Calculated properties

PBEsol predicts that Ti₇Mn₂ (space group C2/m, monoclinic) (+1.6% biaxial strain parallel to (001)) has a density of states within about 0.2 eV of the Fermi energy of 1.060 states/eV per atom, a strain-induced change in total energy of 5.812 meV per atom and a mean in-plane stress σ_∥ (positive = tensile) of 3.950 GPa.
AM05 gives LuZrN₂ (space group P4/mmm, tetragonal) a density of states within about 0.2 eV of the Fermi energy of 0.215 states/eV per atom, an average band velocity magnitude at E_F of 9.307 10⁵ m/s, a G_H of 172.1 GPa, a Hill-averaged Young's modulus of 412.3 GPa, a c11 of 445.3 GPa and a c12 of 146.2 GPa.
AM05 predicts that Ba₂SnBi₂ (space group Immm, orthorhombic) has a density of states within about 0.2 eV of the Fermi energy of 0.524 states/eV per atom.
SG4 predicts that Zr₅Si₄ (space group R3̄m, rhombohedral) (+2.25% biaxial strain parallel to (0001)) has a density of states within about 0.2 eV of the Fermi energy of 0.386 states/eV per atom and a mean in-plane stress σ_∥ (positive = tensile) of 1.369 GPa.